Computed values

crystal, space group, system, method, remark, result
Ru2Al3, I4/mmm, neutral aluminum-site vacancy, RPBE on r2SCAN geometries, not checked against measurements, formation energy relative to bulk Al 2.89 eV
CH2CHC adsorbate on Rh(100), -, -, RPBE//rev-vdW-DF2, the same calculation in rev-vdW-DF2 missed its lab check, "formation energy (reference species: CH4(g), H2(g)) 3.41 eV"